HSE06 on r2SCAN geometries predicts that an In atom (neighbours O at 2.10, 2.10, 2.16 and 2.60 Å; nearest metal Zn at 2.91 Å; 2.24 Å from the defect) with the most spin in its sphere at an O vacancy (charge +1; the missing O was bonded to 1 In and 2 Zn; nearest metals Zn at 1.7 Å, In at 2.2 Å, Zn at 2.3 Å, Zn at 3.7 Å and In at 4.0 Å) in amorphous InGaZnO4 of low density (5.24 g/cm³) (remark: not checked against measurements; a learned potential made the glass; this method's Ga and In couplings were 30 to 70% too small in two measured radicals; the isotropic part lacks core polarization; this form is never the stable one in HSE06) has a ¹¹⁵In hyperfine tensor average (A$_{xx}$ + A$_{yy}$ + A$_{zz}$)/3 of 3178 MHz, a ¹¹⁵In hyperfine interaction along the principal axis of weakest coupling of 3084 MHz, an A$_{mid}$(¹¹⁵In) (hyperfine principal value of intermediate magnitude) of 3088 MHz and a strongest principal hyperfine coupling to the indium-115 nucleus of 3363 MHz.